Simulation summary

PET-OMat-S (machine-learned potential) gives Sn substituting for Al (Sn_{Al}) (next to 8 Al, 2 Ta and 2 Ti) in Al₆TaTi in P4/mmm, #123 (substituted fraction x = 1/24) a substitution energy of 0.83 eV.

PBEsol gives Bi substituting for Sn (Bi_{Sn}) in zinc metastannate in R32, #155 (substituted fraction x = 1/8) a substitution energy of 2.52 eV.

PBEsol gives Ti substituting for Nb (Ti_{Nb}) in ordered HfTa₁.₅Nb₀.₅N₃ in P6̄m2, #187 (substituted fraction x = 1/4) a substitution energy of -0.98 eV.

BLYP gives Ca substituting for K (Ca_{K}) in ordered Cs₀.₅K₀.₅HF₂ in I422, #97 (substituted fraction x = 1/4) (remark: doubtful: it includes the strain energy of another functional's geometry) a substitution energy of 0.56 eV.

MACE-MPA-0 (machine-learned potential) predicts that Te substituting for Br (13-fold site) in Pb2CO3Br2 in P4/mbm (1 in 8) has a substitution energy of 1.84 eV.

rVV10 gives Y substituting for Zr (Y_{Zr}) (site 2 of 2) in ordered Hf₀.₂₅Zr₀.₇₅O₂ in Amm2, #38 (substituted fraction x = 1/6) (remark: doubtful: it includes the strain energy of another functional's geometry) a substitution energy of 1.93 eV.

PET-OMat-S (machine-learned potential) gives Co substituting for Pd (Co_{Pd}) in ThCr2Si2-type As₂BaPd₂ (substituted fraction x = 1/10) (remark: doubtful: it relaxed to a cell whose proportions differ from the given one's by over 8%) a substitution energy of 0.61 eV.

LDA predicts that W substituting for Mo (site 2 of 2) in delta-MoN in P63mc (1 in 16) (remark: doubtful: it includes the strain energy of another functional's geometry) has a substitution energy of 0.36 eV.

PET-OMat-S (machine-learned potential) gives Bi substituting for Te (Bi_{Te}) (site 1 of 2) in ordered Y₂Se₀.₅S₀.₅Te₂ in Imm2, #44 (substituted fraction x = 1/12) a substitution energy of 2.26 eV.

r²SCAN gives Al substituting for Si (Al_{Si}) in Ru₂Si₂Y in I4/mmm, #139 (substituted fraction x = 1/10) a substitution energy of 1.17 eV.

PBE+D3(BJ) gives La substituting for Hf (site 2 of 4) in Hf2SSeTe2 in P3m1 (1 in 12) a substitution energy of 0.34 eV.

MACE-MPA-0 (machine-learned potential) predicts that O substituting for C in Nb2CSn MAX phase in P63/mmc (1 in 8) has a substitution energy of -0.85 eV.

PBE predicts that Cl substituting for S (Cl_{S}) in wurtzite zinc sulfide in P6₃mc, #186 (substituted fraction x = 1/18) has a substitution energy of 1.63 eV.

PET-OMat-S+D3(BJ) (machine-learned potential) predicts that Hf substituting for Zr (Hf_{Zr}) in ordered SnZr₀.₅Ti₀.₅O₃ in R3m, #160 (substituted fraction x = 1/4) has a substitution energy of -0.38 eV.

LDA predicts that Se substituting for As (Se_{As}) in Al₂AsInP₂ in P3m1, #156 (substituted fraction x = 1/9) (remark: doubtful: it includes the strain energy of another functional's geometry) has a substitution energy of 0.22 eV.

PBE gives Sb substituting for Sn (Sb_{Sn}) in berndtite (tin disulfide) in P3̄m1, #164 (doped at 1 in 9, biaxially strained by -1.2% in the (0001) plane) (remark: doubtful: it includes the strain energy of another functional's geometry) a substitution energy of 1.06 eV.

PET-OMat-S (machine-learned potential) predicts that Ge substituting for Si (Ge_{Si}) (next to 1 Mo, 5 Si and 4 W) in MoSi₆W₂ in Immm, #71 (substituted fraction x = 1/18) has a substitution energy of 0.73 eV.

PET-MAD-S 1.6 (machine-learned potential) predicts that Sn substituting for Hf (Sn_{Hf}) in HfN₃Ti₂ in P3̄m1, #164 (substituted fraction x = 1/4) has a substitution energy of 5.69 eV.

r2SCAN+rVV10 gives Ga substituting for W (site 2 of 2) in NbW2MoSe8 in Pmm2 (1 in 4) (remark: doubtful: it includes the strain energy of another functional's geometry) a substitution energy of 2.86 eV.

MACE-MPA-0 (machine-learned potential) gives N substituting for O (N_{O}) in CsO₆Os₂ in I4₁/amd, #141 (substituted fraction x = 1/24) a substitution energy of 2.06 eV.

PBEsol predicts that Cd substituting for Mg in MgLu2S4 in I41/amd (1 in 4) has a substitution energy of 1.62 eV.

PBE gives Ga substituting for In (Ga_{In}) in CIn₂NSc₆ in Fm3̄m, #225 (substituted fraction x = 1/8) a substitution energy of -0.06 eV.

LDA gives Sb substituting for Sn (Sb_{Sn}) in S₃SeSnTi in P3m1, #156 (substituted fraction x = 1/4) (remark: doubtful: it includes the strain energy of another functional's geometry) a substitution energy of 0.81 eV.

PET-MAD-S 1.6 (machine-learned potential) predicts that Bi substituting for Ge (next to 5 Ge and 5 W) in WGeSi in Amm2 (1 in 8) has a substitution energy of 2.95 eV.

optB86b-vdW gives a substitutional Hf atom (Hf_{Ti}) in face-centered cubic titanium (substituted fraction x = 1/27) (remark: doubtful: it includes the strain energy of another functional's geometry) a substitution energy of 0.21 eV.

AM05 predicts that Sb substituting for Si (Sb_{Si}) in ordered Ge₀.₇₅Si₀.₂₅O₂ in Cmmm, #65 (substituted fraction x = 1/4) (remark: doubtful: it includes the strain energy of another functional's geometry) has a substitution energy of 5.56 eV.

SevenNet-0 (machine-learned potential) predicts that F substituting for O (F_{O}) in Mg₃O₂Se in P3̄m1, #164 (substituted fraction x = 1/8) has a substitution energy of 0.89 eV.

vdW-DF-cx predicts that Fe substituting for Mo (Fe_{Mo}) (next to 6 Se) in MoSSe in P6̄m2, #187 (substituted fraction x = 1/8) (remark: doubtful: it includes the strain energy of another functional's geometry) has a substitution energy of 2.31 eV.

LDA gives Pb substituting for Sb (Pb_{Sb}) (site 1 of 2) in hexagonal GST-147 in P3̄m1, #164 (substituted fraction x = 1/16) (remark: doubtful: it includes the strain energy of another functional's geometry) a substitution energy of -0.39 eV.

PET-OMat-S+D3(BJ) (machine-learned potential) predicts that Sb substituting for S (Sb_{S}) (next to 1 Hf and 2 Sn) in HfS₄Sn in Imma, #74 (substituted fraction x = 1/16) has a substitution energy of 1.84 eV.

PBE+rVV10L predicts that Y substituting for Mg (Y_{Mg}) in MgO₃Zn₂ in I4̄m2, #119 (doped at 1 in 5, biaxially strained by -2.4% in the (001) plane) (remark: doubtful: it includes the strain energy of another functional's geometry) has a substitution energy of -0.45 eV.

SCAN predicts that Ge substituting for Ga (Ge_{Ga}) (site 2 of 4) in As₄CdGa₄Se in Cm, #8 (substituted fraction x = 1/12) (remark: doubtful: it includes the strain energy of another functional's geometry) has a substitution energy of 1.18 eV.